- BaPt<sub>2</sub>Ga<sub>2</sub> (space group I4/mmm), at the lattice parameters of BaAu<sub>2</sub>Ga<sub>2</sub>: HSEsol electronic DOS in a window of about ±0.2 eV centered on the Fermi energy 0.462 states/eV per atom